Relaxed structures from a DFT study of a free-standing (111) film of 6 cation layers cut from monoclinic (P21/c) ZrO2; bare, doped with 2 Gd for Zr and 1 O vacancy per 49 Å² cell

They can include metastable forms, forms that only their symmetry keeps from distorting, and reference structures, such as a clean host or a free molecule. Many lattices were held, and may come from another functional. Learned potentials proposed many of the starting structures, and made any amorphous part.

A film (2 Gd, 47 O and 22 Zr atoms), relaxed in r2SCAN+rVV10:
71
Lattice="7.3283 0 0 -3.1496 6.743 0 0 0 30.4" pbc="T T F"
O -1.185 6.151 7.012
O -0.349 1.272 7.348
O 1.742 5.471 7.278
O 3.459 2.113 7.53
Zr 5.22 0.71 8.017
Zr 1.63 1.109 7.961
Zr -0.16 4.913 8.21
Zr 3.172 4.165 8.281
O 1.261 3.282 8.624
O 5.24 4.163 8.665
O 0.119 6.705 9.14
O 3.099 6.023 9.284
O 5.483 1.676 9.808
O 1.096 1.022 10.012
O 3.257 3.464 10.233
O -0.179 4.458 10.42
Zr 5.281 3.469 10.748
Zr 1.342 2.997 10.864
Zr 6.539 0.268 11.036
Zr -0.504 6.564 11.153
O -2.403 5.575 11.483
O 1.489 6.603 11.676
O -0.487 2.261 11.872
O 2.368 1.573 12.143
O 1.819 4.027 12.593
O 4.683 3.314 12.834
O -0.439 5.677 13.116
O 6.608 0 13.279
Zr -2.358 5.285 13.716
Zr 1.555 5.758 13.651
Zr 6.233 2.106 13.932
Zr 2.813 2.593 13.879
O 4.334 1.134 14.314
O 0.89 2.212 14.492
O 3.102 4.553 14.741
O -1.388 3.834 14.996
O -1.912 6.325 15.436
O 0.957 5.627 15.714
O 6.298 1.245 15.932
O 2.873 2.298 16.11
Zr 0.952 1.342 16.475
Zr 4.402 0.847 16.557
Zr -0.917 4.863 16.703
Zr 2.504 4.406 16.822
O 0.605 3.443 17.159
O 4.504 4.488 17.357
O 2.52 0.118 17.538
O 2.23 6.143 17.872
O 4.752 1.831 18.328
O 0.369 1.177 18.523
O 2.578 3.534 18.802
O -0.85 4.62 18.971
Zr 4.575 3.617 19.336
Zr 0.675 3.147 19.496
Zr -1.212 6.739 19.502
Zr 5.753 0.439 19.63
O 4.306 5.771 20.074
O 6.112 2.403 20.342
O 0.674 6.702 20.279
O 1.631 1.572 20.754
O 1.015 4.066 21.214
O 3.963 3.522 21.353
O 5.933 0.224 21.822
Zr 4.034 5.37 22.189
Gd 5.741 2.386 22.547
Zr 2.091 2.659 22.518
Gd 0.722 5.952 22.48
O -1.418 5.128 22.733
O 3.673 1.44 23.104
O 2.525 4.635 23.32
O 0.427 2.195 23.388

A film (2 Gd, 47 O and 22 Zr atoms), relaxed in r2SCAN+rVV10:
71
Lattice="7.3283 0 0 -3.1496 6.743 0 0 0 30.4" pbc="T T F"
O -1.151 6.099 7.014
O 1.776 5.418 7.281
O -0.316 1.218 7.351
O 3.493 2.061 7.534
Zr 5.254 0.656 8.022
Zr 1.663 1.058 7.963
Zr -0.127 4.861 8.211
Zr 3.207 4.112 8.285
O 1.294 3.229 8.627
O 5.273 4.113 8.669
O 0.151 6.653 9.141
O 3.128 5.968 9.292
O 5.52 1.626 9.81
O 1.128 0.969 10.014
O 3.291 3.405 10.235
O -0.147 4.407 10.421
Zr 5.313 3.417 10.753
Zr 1.372 2.946 10.863
Zr 6.573 0.217 11.041
Zr -0.473 6.51 11.154
O -2.371 5.522 11.486
O 1.519 6.56 11.679
O -0.454 2.212 11.877
O 2.391 1.518 12.148
O 1.858 3.979 12.587
O 4.717 3.264 12.84
O -0.405 5.614 13.113
O 3.493 6.694 13.279
Zr 1.587 5.709 13.649
Zr -2.322 5.234 13.725
Zr 6.265 2.059 13.939
Zr 2.839 2.544 13.874
O 4.357 1.083 14.312
O 0.916 2.181 14.499
O 3.134 4.506 14.741
O -1.369 3.78 15.018
O -1.86 6.283 15.437
O 0.978 5.567 15.703
O 6.33 1.158 15.915
O 2.9 2.253 16.103
Zr 4.415 0.799 16.536
Zr 0.974 1.292 16.484
Zr -0.882 4.827 16.722
Zr 2.536 4.341 16.809
O 0.637 3.398 17.179
O 4.527 4.47 17.366
O 2.551 0.087 17.561
O 2.21 6.073 17.86
O 4.853 1.824 18.262
O 0.374 1.108 18.506
O 2.638 3.445 18.796
O -0.829 4.59 18.99
Zr 4.617 3.583 19.331
Zr 5.787 0.391 19.544
Zr 0.73 3.123 19.52
Zr -1.207 6.715 19.545
O 4.271 5.696 20.041
O 3.847 0.053 20.268
O 6.136 2.362 20.339
O 1.561 1.561 20.736
O 1.134 4.151 21.146
O 4.164 3.478 21.474
O 5.964 0.225 21.752
Zr 4.056 5.393 22.181
Zr 5.618 2.148 22.387
Gd 0.768 5.94 22.485
O -1.434 5.777 22.631
Gd 2.035 2.639 22.657
O 3.942 1.386 23.217
O -0.101 2.525 23.352
O 2.577 4.759 23.386

A film (2 Gd, 47 O and 22 Zr atoms), relaxed in r2SCAN+rVV10:
71
Lattice="7.3283 0 0 -3.1496 6.743 0 0 0 30.5" pbc="T T F"
O -1.248 6.147 6.985
O 1.696 5.478 7.244
O -0.397 1.307 7.313
O 3.408 2.114 7.502
Zr 1.579 1.112 7.926
Zr 5.179 0.715 7.98
Zr 3.132 4.177 8.249
Zr -0.208 4.909 8.174
O 1.226 3.291 8.597
O 5.205 4.136 8.627
O 0.079 6.696 9.099
O 3.103 6.05 9.215
O 5.407 1.659 9.791
O 1.061 1.029 9.98
O 3.209 3.534 10.215
O -0.229 4.446 10.396
Zr 5.242 3.456 10.711
Zr 1.308 2.994 10.831
Zr 6.5 0.255 11.002
Zr -0.538 6.567 11.113
O -2.427 5.575 11.447
O 1.47 6.518 11.616
O -0.518 2.226 11.841
O 2.431 1.611 12.043
O 1.688 3.968 12.623
O 4.659 3.306 12.8
O -0.495 5.822 13.121
O 3.409 6.7 13.259
Zr 1.52 5.733 13.618
Zr -2.378 5.253 13.665
Zr 2.793 2.537 13.847
Zr 6.223 2.084 13.924
O 4.352 1.128 14.307
O 0.913 1.997 14.431
O 3.092 4.473 14.691
O -1.233 3.881 14.847
O -2.132 6.182 15.506
O 0.964 5.618 15.669
O 6.259 1.445 16.007
O 2.845 2.221 16.104
Zr 0.971 1.241 16.436
Zr 4.403 0.8 16.589
Zr -0.923 4.809 16.669
Zr 2.56 4.385 16.761
O 0.698 3.417 17.106
O 4.559 4.149 17.295
O -0.62 6.72 17.458
O 2.45 6.177 17.653
O 0.487 1.225 18.531
O 4.436 1.614 18.616
O 2.564 3.798 18.889
O -0.832 4.446 18.875
Zr 0.704 3.101 19.263
Zr 4.598 3.511 19.349
Gd 5.977 0.265 19.663
Gd -0.947 6.69 19.713
O 4.488 5.559 20.232
O -1.021 2.464 20.527
O 1.02 5.908 20.536
O 1.777 1.995 20.72
O 4.064 3.311 21.422
O 6.093 0.127 22.191
O -1.086 6.23 22.196
Zr 4.36 5.219 22.293
Zr 0.969 6.037 22.487
Zr 5.821 2.292 22.556
Zr 2.282 2.42 22.553
O 2.235 4.462 22.961
O 3.955 1.27 23.17
O 0.406 2.259 23.183
O 5.355 3.985 23.515

A film (2 Gd, 47 O and 22 Zr atoms), relaxed in r2SCAN+rVV10:
71
Lattice="7.3283 0 0 -3.1496 6.743 0 0 0 30.7" pbc="T T F"
O -1.229 6.134 7.014
O -0.38 1.287 7.345
O 1.714 5.464 7.274
O 3.426 2.099 7.533
Zr 5.193 0.702 8.013
Zr 1.596 1.097 7.956
Zr -0.191 4.896 8.205
Zr 3.148 4.162 8.28
O 1.241 3.275 8.625
O 5.22 4.129 8.659
O 0.095 6.684 9.131
O 3.11 6.031 9.254
O 5.431 1.65 9.82
O 1.075 1.013 10.008
O 3.227 3.507 10.243
O -0.21 4.435 10.424
Zr 5.258 3.445 10.746
Zr 1.322 2.979 10.855
Zr 6.519 0.244 11.034
Zr -0.52 6.551 11.145
O -2.411 5.562 11.481
O 1.485 6.521 11.652
O -0.499 2.219 11.873
O 2.429 1.59 12.081
O 1.72 3.966 12.636
O 4.677 3.294 12.831
O -0.47 5.78 13.144
O 3.429 6.694 13.289
Zr 1.541 5.722 13.647
Zr -2.359 5.244 13.706
Zr 2.798 2.538 13.869
Zr 6.24 2.077 13.953
O 4.347 1.12 14.331
O 0.919 2.026 14.473
O 3.106 4.471 14.718
O -1.247 3.858 14.906
O -2.054 6.213 15.516
O 0.996 5.609 15.707
O 6.275 1.348 16.007
O 2.851 2.228 16.136
Zr 0.968 1.246 16.492
Zr 4.386 0.799 16.569
Zr -0.927 4.811 16.725
Zr 2.547 4.344 16.792
O 0.654 3.408 17.13
O 4.553 4.195 17.279
O -0.582 6.741 17.52
O 2.39 6.155 17.768
O 4.619 1.653 18.529
O 0.396 1.074 18.565
O 2.645 3.736 18.846
O -0.986 4.502 19.005
Gd 0.667 3.111 19.436
Zr 4.543 3.502 19.385
Zr 5.974 0.31 19.518
Gd -1.043 6.64 19.769
O 4.227 5.706 20.311
O 1.161 6.212 20.529
O 6.169 2.148 20.592
O 1.913 1.861 20.846
O 4.125 3.356 21.462
O -1.029 5.906 22.137
Zr 4.316 5.222 22.417
Zr 0.995 6.082 22.5
Zr 2.284 2.467 22.626
O 6.139 0.144 22.658
Zr 5.764 2.265 22.658
O 2.194 4.486 22.872
O 3.854 1.245 23.243
O 0.374 2.41 23.172
O 5.114 3.902 23.686

A film (2 Gd, 47 O and 22 Zr atoms), relaxed in r2SCAN+rVV10:
71
Lattice="7.3283 0 0 -3.1496 6.743 0 0 0 30.5" pbc="T T F"
O -1.134 6.129 6.985
O 1.787 5.45 7.238
O -0.314 1.243 7.311
O 3.508 2.092 7.495
Zr 1.658 1.089 7.923
Zr 5.245 0.699 7.981
Zr 3.217 4.142 8.233
Zr -0.104 4.898 8.183
O 1.316 3.26 8.586
O 5.29 4.142 8.624
O 0.179 6.686 9.118
O 3.111 5.981 9.261
O 5.516 1.641 9.769
O 1.117 0.98 9.941
O 3.312 3.467 10.202
O -0.121 4.437 10.389
Zr 5.338 3.453 10.691
Zr 1.418 2.974 10.833
Zr 6.6 0.212 10.986
Zr -0.447 6.543 11.134
O -2.325 5.549 11.458
O -0.43 2.221 11.776
O 1.544 6.665 11.752
O 2.367 1.54 12.035
O 1.768 4.028 12.599
O 4.787 3.307 12.79
O -0.39 5.752 13.186
O 3.545 6.699 13.255
Zr -2.298 5.236 13.742
Zr 1.623 5.716 13.688
Zr 6.314 2.092 13.754
Gd 2.854 2.484 13.949
O 0.726 2.082 14.617
O 4.731 1.073 14.691
O 3.135 4.604 14.81
O -1.384 3.681 15.058
O -1.837 6.18 15.481
O 0.934 5.541 15.822
O 2.856 2.281 16.314
Zr 4.202 0.749 16.732
Gd 0.848 1.205 16.67
Zr -0.938 4.758 16.747
Zr 2.519 4.395 16.843
O 0.611 3.443 17.338
O 4.522 4.361 17.413
O 2.732 6.453 17.529
O -0.575 6.721 17.735
O 4.806 1.804 18.404
O 0.478 1.205 18.881
O 2.547 3.916 18.942
O -0.881 4.543 19.127
Zr 4.584 3.604 19.399
Zr 5.965 0.416 19.64
Zr 0.733 3.196 19.559
Zr -1.141 6.684 19.854
O 4.328 5.712 20.139
O 0.937 6.515 20.229
O 6.13 2.332 20.519
O 2.028 1.829 20.691
O 4.045 3.487 21.435
O 0.899 4.059 21.397
O 6.03 0.111 21.898
O -1.086 6.091 21.897
Zr 1.012 5.97 22.254
Zr 4.335 5.253 22.36
Zr 2.108 2.671 22.539
Zr 5.714 2.293 22.583
O 3.893 1.298 23.015
O 0.361 2.016 23.187
O 2.439 4.676 23.267
O 5.423 4.019 23.515

A film (2 Gd, 47 O and 22 Zr atoms), relaxed in r2SCAN+rVV10:
71
Lattice="7.3283 0 0 -3.1496 6.743 0 0 0 30.5" pbc="T T F"
O -1.363 6.115 6.986
O 1.625 5.463 7.214
O -0.477 1.377 7.288
O 3.318 2.093 7.473
Zr 5.104 0.714 7.926
Zr 1.494 1.1 7.906
Zr -0.274 4.876 8.146
Zr 3.061 4.171 8.23
O 1.186 3.286 8.597
O 5.154 4.041 8.591
O 3.158 6.094 9.086
O 0.031 6.651 9.054
O 5.204 1.569 9.786
O 1.07 1.05 9.971
O 3.136 3.662 10.237
O -0.284 4.418 10.367
Zr 5.202 3.415 10.643
Zr 6.445 0.213 10.926
Zr 1.277 2.977 10.856
Zr -0.526 6.568 11.079
O -2.42 5.592 11.368
O 1.48 6.264 11.557
O -0.574 2.161 11.658
O 2.566 1.651 11.973
O 4.646 3.385 12.763
O 1.391 3.763 12.872
O -0.528 5.863 13.093
O 3.361 6.623 13.188
Zr -2.432 5.255 13.512
Zr 1.488 5.705 13.639
Gd -0.948 2.173 13.914
Zr 2.81 2.447 13.899
O 4.342 1.052 14.314
O 1.158 1.405 14.44
O 3.137 4.502 14.704
O -1.336 4.291 14.998
O 1.053 5.578 15.78
O 6.216 1.656 16.099
O 2.994 2.313 16.19
Zr 4.482 0.837 16.591
Gd 0.983 1.273 16.661
Zr 2.681 4.383 16.834
Zr -0.705 4.686 16.861
O 0.799 3.408 17.304
O 4.659 4.432 17.388
O -0.591 6.618 17.583
O 2.585 6.227 17.761
O 4.735 1.717 18.497
O 0.515 1.138 18.861
O 2.671 3.7 18.908
O -0.754 4.446 19.112
Zr 4.665 3.521 19.414
Zr 0.844 3.099 19.6
Zr 5.977 0.35 19.658
Zr -1.092 6.605 19.819
O 4.389 5.634 20.134
O 0.96 6.425 20.264
O 6.204 2.283 20.546
O 2.042 1.705 20.735
O 4.082 3.398 21.43
O 0.992 3.972 21.406
O 6.068 0.029 21.906
O -1.042 5.982 21.881
Zr 4.378 5.173 22.349
Zr 1.043 5.889 22.271
Zr 5.768 2.212 22.596
Zr 2.168 2.584 22.576
O 3.932 1.217 23.033
O 0.409 1.946 23.213
O 2.491 4.593 23.286
O 5.464 3.938 23.514

A film (2 Gd, 47 O and 22 Zr atoms), relaxed in r2SCAN+rVV10:
71
Lattice="7.3283 0 0 -3.1496 6.743 0 0 0 30.5" pbc="T T F"
O -1.318 6.052 6.979
O 1.652 5.392 7.209
O -0.442 1.286 7.282
O 3.354 2.023 7.466
Zr 5.137 0.638 7.919
Zr 1.531 1.031 7.906
Zr -0.241 4.815 8.146
Zr 3.088 4.094 8.22
O 1.209 3.213 8.583
O 5.186 3.977 8.576
O 3.174 6.007 9.093
O 0.053 6.592 9.063
O 5.254 1.499 9.77
O 1.091 0.982 9.971
O 3.164 3.559 10.221
O -0.243 4.354 10.367
Zr 5.236 3.343 10.621
Zr 6.482 0.147 10.921
Zr 1.3 2.913 10.858
Zr -0.512 6.505 11.093
O -2.382 5.502 11.345
O 1.494 6.242 11.563
O -0.547 2.1 11.663
O 2.516 1.57 12.022
O 4.612 3.277 12.688
O 1.41 3.714 12.876
O -0.511 5.815 13.137
O 3.42 6.552 13.15
Zr 4.923 5.116 13.485
Zr 1.532 5.666 13.63
Gd -0.852 2.053 13.914
Zr 2.884 2.444 13.901
O 4.411 1.077 14.356
O 1.252 1.384 14.614
O 3.147 4.471 14.666
O -1.41 4.005 14.888
O 1.125 5.632 15.725
O 6.472 1.176 16.1
O 3.016 2.382 16.192
Zr 4.515 0.864 16.596
Zr 1.094 1.444 16.693
Zr 2.649 4.449 16.836
Gd -0.757 4.801 16.789
O 0.787 3.35 17.268
O 2.512 0.182 17.542
O 4.494 4.715 17.462
O 2.167 6.156 17.963
O 4.947 1.935 18.335
O 0.429 1.177 18.731
O 2.644 3.588 18.866
O -0.784 4.616 19.139
Zr 4.615 3.652 19.394
Zr 0.75 3.184 19.565
Zr 5.899 0.454 19.65
Zr -1.185 6.709 19.794
O 4.271 5.739 20.137
O 3.981 0.025 20.312
O 6.152 2.419 20.535
O 1.791 1.775 20.765
O 1.029 4.18 21.288
O 3.992 3.49 21.406
O 5.983 0.171 21.916
O -1.135 6.044 21.864
Zr 4.262 5.284 22.337
Zr 0.935 6.047 22.268
Zr 5.639 2.343 22.578
Zr 2.057 2.738 22.555
O 3.8 1.345 23.032
O 0.286 2.177 23.201
O 2.379 4.732 23.282
O 5.31 4.052 23.521

A film (2 Gd, 47 O and 22 Zr atoms), relaxed in r2SCAN+rVV10:
71
Lattice="7.3283 0 0 -3.1496 6.743 0 0 0 30.5" pbc="T T F"
O -1.362 6.081 6.992
O 1.625 5.432 7.237
O -0.483 1.365 7.301
O 3.32 2.067 7.492
Zr 1.487 1.072 7.902
Zr 5.1 0.699 7.96
Zr -0.27 4.849 8.148
Zr 3.063 4.147 8.258
O 1.194 3.256 8.621
O 5.155 4.013 8.613
O 3.169 6.064 9.093
O 0.035 6.618 9.064
O 5.186 1.532 9.821
O 1.046 1.006 9.941
O 3.135 3.661 10.288
O -0.274 4.389 10.373
Zr 5.21 3.408 10.668
Zr 1.259 2.935 10.848
Zr 6.496 0.16 10.935
Zr -0.51 6.514 11.086
O -2.36 5.573 11.415
O -0.57 2.121 11.631
O 1.531 6.182 11.593
O 2.484 1.6 11.916
O 4.772 3.396 12.803
O 1.21 3.673 13.01
O -0.459 5.936 13.166
O 3.479 6.661 13.182
Zr -2.305 5.342 13.725
Zr 1.563 5.697 13.654
Gd 3.007 2.515 13.831
Gd -0.898 2.176 13.852
O 4.532 1.001 14.423
O 3.139 4.619 14.759
O -1.319 3.991 15.035
O -1.87 6.502 15.464
O 0.985 5.603 15.799
O 6.476 1.378 16.066
O 2.781 2.246 16.143
Zr 4.539 0.828 16.566
Zr 1.034 1.272 16.787
Zr 2.545 4.392 16.808
Zr -0.872 4.894 16.759
O 0.634 3.421 17.232
O 4.539 4.451 17.373
O 2.572 0.069 17.735
O 2.383 6.175 17.847
O 4.832 1.816 18.382
O 0.421 1.152 18.743
O 2.587 3.598 18.839
O -0.844 4.555 19.06
Zr 4.591 3.579 19.35
Zr 0.712 3.171 19.524
Zr 5.883 0.398 19.656
Zr -1.175 6.656 19.817
O 4.273 5.688 20.113
O 0.857 6.611 20.294
O 6.144 2.356 20.509
O 1.823 1.743 20.722
O 0.972 4.102 21.29
O 3.988 3.436 21.383
O 5.985 0.106 21.912
O -1.136 5.994 21.883
Zr 4.265 5.218 22.319
Zr 0.943 5.967 22.273
Zr 2.049 2.666 22.524
Zr 5.639 2.281 22.562
O 3.805 1.28 23.006
O 0.285 2.095 23.181
O 2.374 4.659 23.26
O 5.307 3.982 23.508
